Computed values

p(2×2)-O/Ir(111) (0.25 ML, fcc hollow), surface Ir atom (bonded to 9 Ir, and to 2 C of the adsorbate; 1.0 Å below the adsorbate-free surface's top heavy atom) beside intact adsorbed CpH, surface concentration Γ = 0.98 nm⁻² | PBEsol ΔSCF on r2SCAN+rVV10 geometries (remark: its lab check passed, but had no case like this; a bond of the surface opens) | Ir 4f7/2 core-level binding energy relative to E$_{F}$ (calibrated against one experimental peak) 60.49 eV | Ir 4f7/2 core-level shift with respect to the substrate line -0.32 eV